[r2SCAN] AgK4F5 [I4/m]: hole eff. mass (c direction) = 1.3 m0
[r2SCAN+rVV10] Ba2GeSe4 [P21/m]: hole effective mass along b = 0.21 m0, hole effective mass at 4° from the a* axis = 3.3 m0, m* of holes at 4° from the c-axis = 5.5 m0